[LAK on r2SCAN geometries] amorphous 5:1:3 indium-gallium-zinc oxide, O atom (bonded to 3 In and 1 Zn at 2.04 to 2.26 Å), undefected host, quenched structure no. 5 (remark: such values missed their lab check; a learned potential made the glass): quadrupole coupling C_Q of ¹⁷O = 1.44 MHz
[r²SCAN] amorphous In-Ga-Zn oxide (In:Ga:Zn = 1:4:1), O atom (bonded to 1 In and 3 Ga; 2.36 Å from the defect) at an O vacancy (charge 0; the missing O was bonded to 1 In, 1 Ga and 2 Zn; nearest metals Zn at 1.7 Å, In at 1.7 Å, Zn at 1.8 Å, Ga at 2.4 Å and Ga at 3.6 Å) (remark: such values missed their lab check; a learned potential made the glass): quadrupole coupling C_Q of ¹⁷O = 4.08 MHz, field-gradient asymmetry η = 0.88
[LAK on r2SCAN geometries] amorphous 2:3:1 indium-gallium-zinc oxide, O atom (bonded to 2 In and 1 Ga; 3.43 Å from the defect) at interstitial H (charge -1; as a hydroxyl; nearest metals Ga at 2.3 Å, Ga at 2.3 Å, Ga at 2.7 Å, In at 2.8 Å and In at 2.9 Å) (remark: such values missed their lab check; a learned potential made the glass; metals trap two of the electrons, and in HSE06 such forms are almost never as stable as charge +1): quadrupole coupling C_Q of ¹⁷O = 4.96 MHz
[LAK on r2SCAN geometries] InGaZnO4 (amorphous, quench rate = 3 K/ps), O atom (bonded to 2 In, 1 Ga and 1 Zn; to 1 In, 1 Ga and 1 Zn without the defect; 3.91 Å from the defect) at an O vacancy holding one H (charge -1; as H on metal; the missing O was bonded to 2 In and 1 Zn; nearest metals In at 1.8 Å, In at 1.9 Å, Zn at 2.2 Å, Ga at 3.3 Å and Zn at 3.5 Å) (remark: such values missed their lab check; a learned potential made the glass; it may ionize in a larger cell; metals trap two of the electrons, and in HSE06 such forms are almost never as stable as charge +1): quadrupole coupling C_Q of ¹⁷O = 2.49 MHz
[LAK on r2SCAN geometries] amorphous In-Ga mixed oxide with a molar In-to-Ga ratio of 1:1, O atom (bonded to 1 In and 1 Ga; to 1 In and 2 Ga without the defect; 2.92 Å from the defect) at an O vacancy holding two H (charge +2; as one H on metal and a hydroxyl; the missing O was bonded to 2 In and 1 Ga; nearest metals Ga at 1.8 Å, In at 2.3 Å, In at 2.9 Å, In at 3.7 Å and Ga at 3.7 Å) (remark: such values missed their lab check; a learned potential made the glass): quadrupole coupling C_Q of ¹⁷O = -4.91 MHz
[r2SCAN with semicore states] amorphous In-Ga-Zn oxide (In:Ga:Zn = 2:1:2), O atom (bonded to 2 In and 1 Zn at 1.92 to 2.07 Å), defect-free, quenched sample 7 (remark: such values missed their lab check; a learned potential made the glass): quadrupole coupling C_Q of ¹⁷O = 5.56 MHz
[HSE06 on r2SCAN geometries] amorphous Ga-Zn mixed oxide with a molar Ga-to-Zn ratio of 1:5, O atom (bonded to 1 Ga and 3 Zn; 2.81 Å from the defect) at an O vacancy holding one H (charge +1; as H on metal; the missing O was bonded to 1 Ga and 2 Zn; nearest metals Ga at 1.8 Å, Zn at 1.9 Å, Zn at 2.4 Å, Zn at 3.3 Å and Zn at 3.6 Å) (remark: such values missed their lab check; a learned potential made the glass): quadrupole coupling C_Q of ¹⁷O = 2.80 MHz
[HSE06 on r2SCAN geometries] amorphous 2:1:3 indium-gallium-zinc oxide, O atom (bonded to 2 In and 1 Zn; 3.81 Å from the defect) at an O vacancy holding one H (charge +1; as H on metal; the missing O was bonded to 4 In; nearest metals In at 2.1 Å, In at 2.2 Å, In at 2.4 Å, In at 2.7 Å and Zn at 3.0 Å) (remark: such values missed their lab check; a learned potential made the glass): quadrupole coupling C_Q of ¹⁷O = 4.85 MHz
[HSE06 on r2SCAN geometries] amorphous In-Ga-Zn oxide (In:Ga:Zn = 3:1:1), O atom (bonded to 3 In; 3.25 Å from the defect) at interstitial H (charge -1; as a hydroxyl; nearest metals Ga at 2.5 Å, In at 2.7 Å, Ga at 2.7 Å, In at 2.9 Å and Ga at 3.1 Å) (remark: such values missed their lab check; a learned potential made the glass; it may ionize in a larger cell; metals trap two of the electrons, and in HSE06 such forms are almost never as stable as charge +1; includes a lasting rearrangement of the glass): quadrupole coupling C_Q of ¹⁷O = 4.42 MHz
[HSE06 on r2SCAN geometries] amorphous Ga-Zn mixed oxide with a molar Ga-to-Zn ratio of 2:1, O atom (bonded to 2 Ga and 1 Zn; 3.07 Å from the defect) at interstitial H (charge +1; as a hydroxyl; nearest metals Ga at 2.3 Å, Ga at 2.4 Å, Ga at 2.6 Å, Zn at 2.6 Å and Zn at 3.0 Å) (remark: such values missed their lab check; a learned potential made the glass): quadrupole coupling C_Q of ¹⁷O = 5.68 MHz
[LAK on r2SCAN geometries] amorphous In-Zn mixed oxide with a molar In-to-Zn ratio of 1:2, O atom (bonded to 2 In and 2 Zn; to 2 In and 3 Zn without the defect; 2.65 Å from the defect) at an O vacancy (charge +2; the missing O was bonded to 1 In and 3 Zn; nearest metals Zn at 2.0 Å, Zn at 2.1 Å, Zn at 2.5 Å, In at 2.8 Å and In at 2.9 Å) (remark: such values missed their lab check; a learned potential made the glass; includes a lasting rearrangement of the glass): quadrupole coupling C_Q of ¹⁷O = 2.64 MHz
[LAK on r2SCAN geometries] amorphous 1:1:2 indium-gallium-zinc oxide, O atom (bonded to 2 Ga and 1 Zn; 2.59 Å from the defect) at interstitial H (charge -1; as a hydroxyl; nearest metals Zn at 2.5 Å, Ga at 2.5 Å, Zn at 2.6 Å, Ga at 2.7 Å and Zn at 2.8 Å) (remark: such values missed their lab check; a learned potential made the glass; metals trap two of the electrons, and in HSE06 such forms are almost never as stable as charge +1; includes a lasting rearrangement of the glass): quadrupole coupling C_Q of ¹⁷O = 4.80 MHz
[r²SCAN] amorphous In-Ga oxide (In:Ga = 3:1), O atom (bonded to 2 In and 2 Ga; 3.88 Å from the defect) at two interstitial H from a split H2 (charge 0; as one H on metal and a hydroxyl; the metals nearest to either H are In at 1.9 Å, In at 2.4 Å, Ga at 2.4 Å, In at 2.5 Å and In at 2.9 Å) (remark: such values missed their lab check; a learned potential made the glass): quadrupole coupling C_Q of ¹⁷O = 2.58 MHz, field-gradient asymmetry η = 0.47
[r²SCAN] amorphous In-Zn oxide (In:Zn = 1:5), O atom (bonded to 4 Zn; 3.46 Å from the defect) at an O vacancy holding one H (charge -1; as H on metal; the missing O was bonded to 2 In and 1 Zn; nearest metals In at 1.7 Å, Zn at 1.8 Å, In at 2.6 Å, Zn at 2.8 Å and In at 3.0 Å) (remark: such values missed their lab check; a learned potential made the glass; it may ionize in a larger cell; metals trap two of the electrons, and in HSE06 such forms are almost never as stable as charge +1): quadrupole coupling C_Q of ¹⁷O = -2.70 MHz, field-gradient asymmetry η = 0.54
[r2SCAN with semicore states] amorphous In-Ga-Zn oxide (In:Ga:Zn = 3:2:1), O atom (bonded to 2 In and 1 Ga at 1.91 to 2.09 Å), defect-free, quenched sample 6 (remark: such values missed their lab check; a learned potential made the glass): quadrupole coupling C_Q of ¹⁷O = 5.72 MHz
[LAK on r2SCAN geometries] amorphous 1:3:2 indium-gallium-zinc oxide, O atom (bonded to 1 In, 2 Ga and 1 Zn; to 2 Ga and 1 Zn without the defect; 3.28 Å from the defect) at an O vacancy holding one H (charge -1; as H on metal; the missing O was bonded to 2 Ga and 1 Zn; nearest metals Ga at 1.5 Å, Ga at 1.7 Å, Zn at 2.3 Å, Ga at 3.2 Å and Ga at 3.3 Å) (remark: such values missed their lab check; a learned potential made the glass; metals trap two of the electrons, and in HSE06 such forms are almost never as stable as charge +1): quadrupole coupling C_Q of ¹⁷O = -3.18 MHz
[HSE06 on r2SCAN geometries] amorphous In-Ga-Zn oxide (In:Ga:Zn = 10:1:1), O atom (bonded to 4 In; to 3 In without the defect; 3.98 Å from the defect) at an O vacancy with one H 3.6 Å away (charge -1; as H on metal; the missing O was bonded to 3 In and 1 Zn; the metals nearest to the vacant site are In at 1.7 Å, In at 2.0 Å, In at 2.3 Å, In at 3.5 Å and In at 3.9 Å) (remark: such values missed their lab check; a learned potential made the glass; it may ionize in a larger cell; metals trap two of the electrons, and in HSE06 such forms are almost never as stable as charge +1): quadrupole coupling C_Q of ¹⁷O = 2.47 MHz
[HSE06 on r2SCAN geometries] amorphous Ga-Zn mixed oxide with a molar Ga-to-Zn ratio of 1:2, O atom (of a hydroxyl; neighbours Zn at 2.00 Å (which has 4 O), Zn at 2.05 Å (4 O), Zn at 2.34 Å (5 O); H at 0.981 Å; 0.98 Å from the defect) at interstitial H (charge +1; as a hydroxyl; nearest metals Zn at 2.3 Å, Zn at 2.4 Å, Ga at 2.6 Å, Zn at 2.7 Å and Zn at 3.1 Å) (remark: such values missed their lab check; a learned potential made the glass; includes a lasting rearrangement of the glass): quadrupole coupling C_Q of ¹⁷O = -4.85 MHz, field-gradient asymmetry η = 0.10
[r²SCAN] amorphous In-Ga mixed oxide with a molar In-to-Ga ratio of 1:2, O atom (bonded to 2 In and 1 Ga; 3.82 Å from the defect) at an O vacancy holding two H (charge 0; as two H on metals; the missing O was bonded to 2 Ga; nearest metals Ga at 1.7 Å, Ga at 1.9 Å, Ga at 2.6 Å, In at 3.4 Å and In at 3.5 Å) (remark: such values missed their lab check; a learned potential made the glass; includes a lasting rearrangement of the glass): quadrupole coupling C_Q of ¹⁷O = 5.23 MHz, field-gradient asymmetry η = 0.09
[HSE06 on r2SCAN geometries] amorphous In-Zn oxide (In:Zn = 1:3), O atom (bonded to 1 In and 3 Zn; 2.59 Å from the defect) at an O vacancy with one H 3.9 Å away (charge -1; as H on metal; the missing O was bonded to 1 In and 3 Zn; the metals nearest to the vacant site are Zn at 1.5 Å, Zn at 1.7 Å, Zn at 1.8 Å, Zn at 2.6 Å and Zn at 2.9 Å) (remark: such values missed their lab check; a learned potential made the glass; metals trap two of the electrons, and in HSE06 such forms are almost never as stable as charge +1): quadrupole coupling C_Q of ¹⁷O = -2.46 MHz
[LAK on r2SCAN geometries] amorphous In-Ga oxide (In:Ga = 1:5), O atom (bonded to 1 In and 2 Ga; to 2 Ga without the defect; 3.09 Å from the defect) at interstitial H (charge -1; as a hydroxyl; nearest metals Ga at 2.4 Å, In at 2.6 Å, Ga at 2.6 Å, Ga at 2.9 Å and In at 3.2 Å) (remark: such values missed their lab check; a learned potential made the glass; metals trap two of the electrons, and in HSE06 such forms are almost never as stable as charge +1; includes a lasting rearrangement of the glass): quadrupole coupling C_Q of ¹⁷O = 4.96 MHz
[r2SCAN with semicore states] amorphous Ga2O3, O atom (bonded to 3 Ga at 1.81 to 1.97 Å) (the higher in coupling of 2 such), undefected host, quenched structure no. 7 (remark: such values missed their lab check; a learned potential made the glass): quadrupole coupling C_Q of ¹⁷O = 4.65 MHz
[r2SCAN with semicore states] amorphous In-Ga-Zn oxide (In:Ga:Zn = 1:2:1), O atom (bonded to 1 In and 2 Ga at 1.86 to 2.08 Å), defect-free, quenched sample 6 (remark: such values missed their lab check; a learned potential made the glass): quadrupole coupling C_Q of ¹⁷O = 4.75 MHz
[r2SCAN with semicore states] amorphous In-Ga oxide (In:Ga = 2:1), O atom (bonded to 3 In and 1 Ga at 2.05 to 2.53 Å), defect-free, quenched sample 6 (remark: such values missed their lab check; a learned potential made the glass): quadrupole coupling C_Q of ¹⁷O = 4.16 MHz
[r²SCAN] amorphous In-Zn mixed oxide with a molar In-to-Zn ratio of 2:1, O atom (bonded to 4 In; 2.58 Å from the defect) at an O vacancy holding two H (charge 0; as two H on metals; the missing O was bonded to 4 In; nearest metals In at 1.9 Å, In at 2.1 Å, In at 2.4 Å, In at 2.6 Å and In at 3.4 Å) (remark: such values missed their lab check; a learned potential made the glass): quadrupole coupling C_Q of ¹⁷O = 1.81 MHz, field-gradient asymmetry η = 0.44
[HSE06 on r2SCAN geometries] amorphous In-Ga-Zn oxide (In:Ga:Zn = 5:1:6), O atom (bonded to 2 In and 2 Zn; 3.04 Å from the defect) at an O vacancy (charge +2; the missing O was bonded to 4 Zn; nearest metals Zn at 2.5 Å, Zn at 2.6 Å, Zn at 2.6 Å, Zn at 2.9 Å and Zn at 3.0 Å) (remark: such values missed their lab check; a learned potential made the glass): quadrupole coupling C_Q of ¹⁷O = -2.08 MHz
[LAK on r2SCAN geometries] amorphous Ga-Zn mixed oxide with a molar Ga-to-Zn ratio of 1:1, O atom (bonded to 1 Ga and 2 Zn; 2.84 Å from the defect) at an O vacancy holding one H (charge -1; as H on metal; the missing O was bonded to 1 Ga and 3 Zn; nearest metals Ga at 1.8 Å, Zn at 2.6 Å, Zn at 2.6 Å, Zn at 2.7 Å and Ga at 2.8 Å) (remark: such values missed their lab check; a learned potential made the glass; metals trap two of the electrons; includes a lasting rearrangement of the glass): quadrupole coupling C_Q of ¹⁷O = 3.28 MHz
[r²SCAN] amorphous 4:1:1 indium-gallium-zinc oxide, O atom (of a hydroxyl; neighbours Ga at 2.12 Å (which has 5 O), In at 2.19 Å (6 O), In at 2.29 Å (6 O); H at 0.986 Å; 0.99 Å from the defect) at interstitial H (charge +1; as a hydroxyl; nearest metals Ga at 2.7 Å, Ga at 2.7 Å, In at 2.8 Å, In at 2.8 Å and In at 3.0 Å) (remark: such values missed their lab check; a learned potential made the glass): quadrupole coupling C_Q of ¹⁷O = -4.99 MHz, field-gradient asymmetry η = 0.28